Formula	Symmetry	System	Functional	Remark	DFT-r2SCAN adsorption energy of atomic fluorine [eV]
MgTi3N4	Cmmm	-	DFT-r2SCAN	-	-1.591
Ti<sub>2</sub>WGa	P4/mmm, tetragonal	(110)-oriented surface, slab: large	DFT-r2SCAN	-	-2.46
MgZr<sub>6</sub>Sn	P-6m2, hexagonal	(0001)-oriented surface	DFT-r2SCAN	-	-3.263
B2 TiTc	-	(110)-oriented surface	DFT-r2SCAN	-	-2.312
Cu<sub>3</sub>Al	Pmmn, orthorhombic	-	DFT-r2SCAN	−1.01 eV on another face	-0.62
MnFeB<sub>2</sub>	Amm2, orthorhombic	(111)-oriented surface	DFT-r2SCAN	-	-0.794
ζ-Ti<sub>4</sub>N<sub>3</sub>	-	(0001)-oriented surface, slab: large	DFT-r2SCAN	-	-2.734
BaNiIr<sub>2</sub>	R3m, rhombohedral	(0001)-oriented surface	DFT-r2SCAN	-	-2.795
VFe<sub>4</sub>Co	P4/mmm, tetragonal	(110)-oriented surface	DFT-r2SCAN	-	-1.554
MgZr<sub>4</sub>N<sub>5</sub>	I4/m, tetragonal	(001)-oriented surface	DFT-r2SCAN	-	-2.389
Hf2Ni12P7	P-6	(12-31) surface	DFT-r2SCAN	-	-2.013
Nb<sub>3</sub>O	R-3c, rhombohedral	-	DFT-r2SCAN	−2.25 eV on another face	-2.834
C15 ZrCo2	Fd-3m	(100) surface	DFT-r2SCAN	-	-2.337
HfTa<sub>5</sub>C<sub>6</sub>	C2/m, monoclinic	-	DFT-r2SCAN	-	-1.872
Cu13Ge2	P-1	(001) surface, slab: large	DFT-r2SCAN	-	-0.58
Zr<sub>3</sub>NbC<sub>4</sub>	R-3m, rhombohedral	(01-18)-oriented surface	DFT-r2SCAN	-	-1.147
Ta4SiC2	P63/mmc	(10-10) surface	DFT-r2SCAN	-	-2.14
Zr<sub>2</sub>CdN	P6<sub>3</sub>/mmc, hexagonal	(0001)-oriented surface	DFT-r2SCAN	-	-3.031
L12 ScAl<sub>3</sub>	-	(111)-oriented surface	DFT-r2SCAN	-	-1.828
hexagonal TaSi<sub>2</sub>	-	(0001)-oriented surface, slab: large	DFT-r2SCAN	-	-2.083
La<sub>3</sub>Ta<sub>2</sub>N<sub>6</sub>	I4/mmm, tetragonal	(103)-oriented surface, slab: large	DFT-r2SCAN	-	-3.53
C14 YRu<sub>2</sub>	-	(10-12)-oriented surface, slab: large	DFT-r2SCAN	-	-2.661
HfVGe	I4/mmm, tetragonal	(001)-oriented surface	DFT-r2SCAN	-	-2.693
NbCo<sub>2</sub>B<sub>4</sub>	Immm, orthorhombic	(112)-oriented surface	DFT-r2SCAN	-	-0.975
B2 RuAl	Pm-3m, cubic	(110)-oriented surface	DFT-r2SCAN	-	-0.843
Hf<sub>4</sub>ZrC<sub>4</sub>	I4/m, tetragonal	(001)-oriented surface	DFT-r2SCAN	-	-2.51
Zr<sub>4</sub>NbGa<sub>3</sub>	I4/mcm, tetragonal	(411)-oriented surface	DFT-r2SCAN	-	-2.956
Zr<sub>6</sub>O<sub>2</sub>N	Pnnm, orthorhombic	(011)-oriented surface	DFT-r2SCAN	-	-2.805
TaReAs	Pnma, orthorhombic	(210)-oriented surface	DFT-r2SCAN	-	-1.608
Ta<sub>4</sub>Fe<sub>3</sub>	P6/mmm, hexagonal	(11-20)-oriented surface, slab: large	DFT-r2SCAN	-	-2.224
ZrSi2	Cmcm	(021) surface	DFT-r2SCAN	-	-1.539
HfCuGe	Pnma, orthorhombic	(210)-oriented surface	DFT-r2SCAN	-	-2.214